Calculated properties

* Au3Ni12Co (P4/mmm, #123): PBEsol lowest optical-branch frequency at the BZ center (negative for an imaginary mode) 66.01 cm-1